Simulation summary

[HSE06] SrH4N2 (001) (space group I41/amd), 8.2 Å thick film: surface energy σ = 0.36 J m⁻²
[HISS] Ir5Rh4 (001) (space group Immm), 22.8 Å thick film: electron work function = 5.79 eV
[HSE06] VPd5Cu4 (space group P4/mmm): DOS near EF (about ±0.2 eV) = 0.278 states/eV per atom, spin polarization near the Fermi level = 27.51 %, max. atomic spin moment ms = 2.263 μB
[PBEsol] MgPd2Ag (space group P4/mmm), Au substituting for Pd, 1 in 16: substitutional energy = -0.16 eV
[r2SCAN] Cd5HgTe6 (space group P1), neutral Te vacancy (site 2 of 6), 24 atoms per supercell: calculated largest eigenvalue gap in the neighborhood of the Fermi level = 1.243 eV, calculated energy separation between the highest filled and lowest empty states = 1.243 eV
[PBEsol] YRhGa (space group Pnma), (010) surface, 4.3 Å film (remark: doubtful): DOS near EF (about ±0.2 eV) = 0.874 states/eV per atom
[PBEsol] VRuIrGa (space group F-43m): elastic-constant Debye temperature TD = 347.8 K
[r2SCAN+SOC] Pd4Au5 (space group Immm), (010) surface, 8.5 Å film: electron work function = 4.88 eV
[r2SCAN] AgGaSn2 (space group P4/mmm), Ge on the Sn site, 25% Ge substitution: lattice constant a = 3.190 Å, c lattice constant = 8.387 Å, mean dopant–neighbour distance over the 12 closest atoms = 3.075 Å, relative change in volume per atom = -4.646 %
[PET-MAD-S 1.6 (machine-learned potential)] MgTi4InC2 (space group P-6m2), Pb on the Mg site, 1 of 4 replaced: substitutional energy = -1.24 eV
[r2SCAN] YV4Cu3O12 (space group Im-3), neutral O vacancy, 40-atom cell: DOS near EF (about ±0.4 eV) = 0.315 states/eV per atom, spin polarization near the Fermi level = 99.19 %, net spin magnetisation per cell = 6 μB, max. atomic spin moment ms = 1.046 μB
[r2SCAN] YAu2Ga2 (space group Cmme), Zn substituting for Ga (4-fold site), 1 in 12: substitutional energy = 0.13 eV